Computed values

Compound, Space group, System, Method, "Resistivity–mean free path product for transport along a, constant-λ approximation [×10⁻¹⁶ Ω m²]", "Product of bulk resistivity and electron mean free path for current along c, with constant mean free path [×10⁻¹⁶ Ω m²]", "ρλ product (constant mean free path, from the direction-averaged conductivity) [×10⁻¹⁶ Ω m²]"
MoSn2, P6222, relaxed using the r2SCAN functional, HSE06, 24.9, 89.8, 32.8
Pd13Tl9, P-3m1, r2SCAN structure, LAK, 27.1, 25.4, 26.5